We ran HSE06+SOC on p-type transport in Mg2Zn3SeS4 (#119) and found that its S (900 K, doping 1e+18 cm⁻³) is 782 μV/K, its S (900 K, doping 1e+19 cm⁻³) is 583 μV/K, its S (900 K, doping 1e+20 cm⁻³) is 385 μV/K and its S (900 K, doping 1e+21 cm⁻³) is 188 μV/K. We ran r2SCAN+SOC on electrons in the conduction band of LiLaGe2 (#62) (remark: The undoped crystal's own electrons and holes change the coefficient by 10 μV/K or more up to 10²¹ per cm³ at 300 K, up to 10²¹ at 600 K and up to 10²¹ at 900 K, and the second set's often at heavier doping and lower temperature too. Those values, of which some even have their sign reversed, hang on the overlap, and on giving electrons and holes the same relaxation time. r2SCAN can close a real gap. HSE06 gives these bands no gap) and found that its S (900 K, doping 1e+18 cm⁻³) is -6 μV/K and its S (900 K, doping 1e+19 cm⁻³) is -6 μV/K. When p-type transport in Sr2CuZn2P3 (#194) is calculated with r2SCAN+SOC (remark: The undoped crystal's own electrons and holes change the coefficient by 10 μV/K or more up to 10¹⁹ per cm³ at 600 K and up to 10²⁰ at 900 K, and the second set's often at heavier doping and lower temperature too. Those values hang on the gap, and on giving electrons and holes the same relaxation time. r2SCAN usually makes a gap too narrow. HSE06 gives these bands a gap of 0.81 eV), the S (900 K, doping 1e+18 cm⁻³) is 32 μV/K. When holes in BaBi2O5 (Cmcm) is calculated with HSE06+SOC, the S (900 K, doping 1e+18 cm⁻³) is -7 μV/K and the S (900 K, doping 1e+19 cm⁻³) is -2 μV/K. When p-type transport in gallium(II) sulfide (#187) is calculated with r2SCAN+SOC, the S (900 K, doping 1e+21 cm⁻³) is 80 μV/K. We ran r2SCAN+SOC on holes in ZrCuGeAs (P4/nmm) (remark: The undoped crystal's own electrons and holes change the coefficient by 10 μV/K or more up to 10²¹ per cm³ at 300 K, up to 10²¹ at 600 K and up to 10²¹ at 900 K, and the second set's often at heavier doping and lower temperature too. Those values, of which some even have their sign reversed, hang on the overlap, and on giving electrons and holes the same relaxation time. r2SCAN can close a real gap) and found that its S (900 K, doping 1e+21 cm⁻³) is 9 μV/K. When electrons in the conduction band of K3BP2 (#15) is calculated with r2SCAN+SOC, the S (900 K, doping 1e+21 cm⁻³) is -118 μV/K. When p-type transport in CsSnPS4 (#62) is calculated with HSE06+SOC, the S (900 K, doping 1e+18 cm⁻³) is 694 μV/K, the S (900 K, doping 1e+19 cm⁻³) is 495 μV/K, the S (900 K, doping 1e+20 cm⁻³) is 296 μV/K and the S (900 K, doping 1e+21 cm⁻³) is 95 μV/K.